DFT results

At the rev-vdW-DF2 level, interstitial N in the Pt(111) subsurface (weakest-bound of 5 N_ads per cell (10.6 nm⁻²) taken to its lowest-energy site with depth between 2.15 and 4.3 Å, the rest remaining N_ads) (remark: this method missed its lab check on pure metals; reference state: metastable, as a structure with two adatoms bonded lies lower) shows a ΔE vs. N(ads) of -0.43 eV.

At the PBEsol with a finer k-mesh on r2SCAN+rVV10 geometries level, a shorted capacitor of monoclinic (P21/c) HfO2 (001) between Ir(110) electrodes (8 cation planes thick, clamped to the polar phase's lattice, twofold axis a along the polar phase's long axis, fcc Ir strained to fit the film, abrupt single-domain model) (remark: not checked against measurements) shows a relative energy (same capacitor with a polar film = 0) of -45 meV per formula unit.

According to RPBE//rev-vdW-DF2, the reaction NH* → H* + N* on Al/Co-terminated CoAl(110) precovered with 14.3 Al per nm² (slab cell with a surface area of 0.91 nm²) (remark: the surface itself rearranges) has a reverse activation energy relative to the separately adsorbed products of 1.81 eV.

At the DFT (PBEsol) level, the band of the rock of CH3 bonded to Si (mixed with the Si-N stretch of NH2 bonded to Si; the highest in wavenumber of 3 such; 3 modes per cell) at the reacting site after the step N-H* + SiMe3Cl → N-SiMe3* + HCl on β-Si₃N₄(0001) covered with NH₂ (6.0 nm⁻²) and NH (6.0 nm⁻²) (1.5 nm² per periodic cell) (remark: not checked against measurements; the product may have lower forms) shows a per-cell infrared absorption intensity for light polarized normal to the surface of 34 km/mol.

At the HSE06 hybrid DFT level, a nearest-neighbor Ga_{Si}–S_{O} pair in quartz (SiO₂) [P3₂21, no. 154] (lowest-energy configuration for each charge state) (remark: not checked against measurements) shows a relaxation volume ΔV_rel of the 0 charge state of 23.3 Å^3.

At the HSE06-D3(BJ)//r2SCAN+rVV10 level, the etch step *GaCl + *N + HF(g) + HF(g) → *GaCl-F + *N-H + HF(g), where F is shared with Ga and Ga (HF splitting its H-F bond over GaCl and N, with a second HF as the proton's relay) on GaN(0001) with 75 % Cl coverage relative to top-layer Ga (N site with initial N–Ga bond lengths of 1.93, 1.94, 1.95 and 1.98 Å, cell area 1.05 nm²) (remark: not checked against measurements; other bonds change too; the polar slab has an unscreened field; the product isn't quite the equation's) shows an energy of the separated products relative to the separated reactants of 0.76 eV and an E(adsorbed products) − E(separated reactants) of 0.74 eV.

At the r2SCAN+rVV10 on rev-vdW-DF2 geometries level, an ordered monolayer of the alcohol C8H18O (R-OH → RO* + H*, R = octyl, H* on a surface anion) on bare monoclinic ZrO2(-111) (remark: not checked against measurements; a small difference, which magnifies errors; at one density or more, protons moved, so the layer isn't quite the equation's product) shows a reaction energy per additional molecule as coverage goes from 2.25 to 4.51 nm⁻² (negative if favourable) of -1.7 eV.

According to RPBE//rev-vdW-DF2, SiI₃N(CH₃)₂* → N(CH₃)₂* + SiI₃* on Si-terminated Mo₅Si₃(110) (remark: not checked against measurements) has a ΔE of reaction with adsorbates at infinite separation of -0.67 eV.

According to r2SCAN meta-GGA, an In atom (bonded to 5 O; 3.17 Å from the defect) at interstitial H (charge -1; as a hydroxyl; nearest metals In at 2.5 Å, In at 2.7 Å, In at 2.9 Å, In at 2.9 Å and In at 3.1 Å) in am-In₂O₃ (remark: not checked against measurements; a learned potential made the glass; the structure isn't a minimum in HSE06; it may ionize in a larger cell; metals trap two of the electrons, and in HSE06 such forms are almost never as stable as charge +1; without the cell's charged background, about 0.2 eV higher per unit of positive charge; with the core hole its sign may differ) has an initial-state In 1s binding energy relative to the average for indium in the defect-free film of -0.15 eV and an initial-state ΔBE(In 1s) vs. the same atom without the defect of 0.03 eV.

At the HSE06 on r2SCAN geometries level, an O atom (bonded to 3 Ga; 2.51 Å from the defect) at an O vacancy holding two H (charge +2; as one H on metal and a hydroxyl; the missing O was bonded to 1 In and 2 Ga; nearest metals Ga at 1.8 Å, Ga at 1.9 Å, In at 2.3 Å, Ga at 3.1 Å and Ga at 3.3 Å) in amorphous In-Ga-O with In:Ga = 1:5 (remark: such values missed their lab check; a learned potential made the glass) shows a ¹⁷O quadrupolar coupling constant C_Q of 3.74 MHz.

According to RPBE on r2SCAN geometries, the Os_{Ti} defect in TiSi₂ [Fddd, no. 70] (element-rich limits at μi = μi(pure element) or where a vacancy formation energy reaches zero, other compounds neglected) (remark: not checked against measurements) has a solution energy of Os under Ti-rich conditions, relative to bulk Os of 0.76 eV and a solution energy of Os under Si-rich conditions, relative to bulk Os of -0.79 eV.

At the r2SCAN+rVV10 level, tetragonal ZrO₂:Ba,Ta (P42/nmc, 6.25% Ba and 12.5% Ta relative to all cations) (fully relaxed Zr₂₆Ta₄Ba₂O₆₄ supercell, one special quasi-random structure) (remark: this method missed its lab check; the tetragonal cell is distorted, and is tetragonal only on average) shows a direction-averaged clamped-strain static permittivity of 31.3, a minimum principal value of the static relative permittivity tensor at fixed strain of 29.1, an intermediate principal static κ at fixed strain of 31.0 and a largest principal static dielectric constant at fixed strain of 33.8.